Simulation summary

Crystal  Symmetry  Functional  λ_dip (reflectance) [nm]  Reflectivity at the dip wavelength [%]
Er3Rh3Ga8  Immm  DFT (r2SCAN)  480  48
Y₂PSe  R-3m  DFT (r2SCAN)  640  9
Sc₃Ni₂CuZn₃  P-62m  DFT (r2SCAN)  700  52
YMgB₁₄  Imma  DFT (r2SCAN)  610  22